Simulation summary

PdScP (P-62m)
functional: DFT-r2SCAN
density of states N(E) averaged over approximately EF ± 0.2 eV: 0.145 states/eV per atom